DFT-LDA run on SrCaMg4Al4N8 [P1] (remark: doubtful: it includes the strain energy of another functional's geometry) finished: energy of mixing from CaMg2Al2N4 and SrMg2Al2N4 in the Cm structure = 3.449 meV/atom